First-principles data

According to HISS+SOC, the (010) monoclinic RbK2SnSb3 surface (space group Cm) (6.5 Å film) (remark: doubtful: it includes the strain energy of another functional's geometry) has a surface energy of 0.30 J/m2.

At the PBEsol level, the (11-20) surface of Hg2Zn2SeTe3 (space group P3m1) (4.4 Å film) shows a surface energy of 0.18 J/m2.

According to PET-OMat-S (machine-learned potential), the (110) surface of Mg$_{4}$Ag$_{5}$Zn (space group P4/mmm, tetragonal) (4.6 Å film) has a surface energy of 0.75 J/m2.

According to LDA, the (100) surface of LaRhPdP$_{2}$ (space group P4/nmm, tetragonal) (4.2 Å film) (remark: doubtful: it includes the strain energy of another functional's geometry) has a surface energy of 1.53 J/m2.